{"compound": "m-HfO₂", "system": "tungsten–vacancy defect pair (WHf–VHf), total magnetic moment 0 μB for q = -2 and 1 μB for q = -3", "method": "DD-r2SCAN", "remark": "the host also self-traps holes; such values missed their lab check", "vertical emission energy for radiative capture of a hole by the defect in charge state -3 [eV]": 3.26, "E_abs for hole photoemission to the valence band from q = -2 (vertical) [eV]": 5.28}
{"compound": "diamond cubic Si", "space_group": "Fd-3m", "system": "As on Si's site next to interstitial Cl, net spin 0 μB at charge +2 and 1 μB at charge +1", "method": "DFT (r2SCAN)", "remark": "one charge is never the lowest (negative U); the pair isn't bound at some charges; such energies were too low in their lab check", "vertical optical emission energy, conduction band to defect, charge +2 before capture [eV]": 0.34, "Franck-Condon photoionization energy for electron release from charge +1 [eV]": 0.67, "vertical emission energy for radiative capture of a hole by the defect in charge state +1 [eV]": 0.10, "E_abs for hole photoemission to the valence band from q = +2 (vertical) [eV]": 0.44}
{"compound": "monoclinic ZrO2", "space_group": "P21/c", "system": "Sc on Zr's site, net spin 1 μB at charge 0 and 0 μB at charge -1", "method": "HISS", "remark": "the same atoms are lower as another defect; such values missed their lab check", "vertical optical emission energy, conduction band to defect, charge 0 before capture [eV]": 3.49}
{"compound": "alpha-Al2O3", "space_group": "R-3c", "system": "Au on Al's site, net spin 2 μB at charge 0 and 1 μB at charge -1", "method": "DFT (r2SCAN)", "remark": "such energies were too low in their lab check", "vertical optical emission energy, conduction band to defect, charge 0 before capture [eV]": 2.72, "Franck-Condon photoionization energy for electron release from charge -1 [eV]": 5.35, "vertical emission energy for radiative capture of a hole by the defect in charge state -1 [eV]": 1.80, "E_abs for hole photoemission to the valence band from q = 0 (vertical) [eV]": 4.43}
{"compound": "zinc-blende SiGe", "space_group": "F-43m", "system": "C on Si's site next to interstitial H, an ordered alloy, net spin 0 μB at charge +1 and 1 μB at charge 0", "method": "hybrid DFT (HSE06)", "remark": "the same atoms are lower as another defect; such energies were too low in their lab check", "vertical optical emission energy, conduction band to defect, charge +1 before capture [eV]": 0.83, "Franck-Condon photoionization energy for electron release from charge 0 [eV]": 1.05, "E_abs for hole photoemission to the valence band from q = +1 (vertical) [eV]": 0.27}
{"compound": "2H-AlN", "system": "aluminum–nitrogen divacancy (VAl–VN), total magnetic moment 0 μB for q = +2 and 1 μB for q = +1", "method": "DFT (r2SCAN)", "remark": "the spin is unsure; may be a broken-symmetry spin state; such energies were too low in their lab check", "vertical optical emission energy, conduction band to defect, charge +2 before capture [eV]": 3.70, "Franck-Condon photoionization energy for electron release from charge +1 [eV]": 4.74, "vertical emission energy for radiative capture of a hole by the defect in charge state +1 [eV]": 0.16, "E_abs for hole photoemission to the valence band from q = +2 (vertical) [eV]": 1.21}
{"compound": "rutile SnO₂", "space_group": "P4₂/mnm", "system": "silver-on-tin substitution (AgSn), total magnetic moment 0 μB for q = +1 and 1 μB for q = 0", "method": "DFT (r2SCAN)", "remark": "such energies were too low in their lab check", "vertical optical emission energy, conduction band to defect, charge +1 before capture [eV]": 0.73, "E_abs for hole photoemission to the valence band from q = +1 (vertical) [eV]": 1.05}
{"compound": "bixbyite In2O3", "space_group": "Ia-3", "system": "Br on O's site, net spin 0 μB at charge +3 and 1 μB at charge +2", "method": "DD-r2SCAN", "remark": "such values missed their lab check", "vertical optical emission energy, conduction band to defect, charge +3 before capture [eV]": 0.68}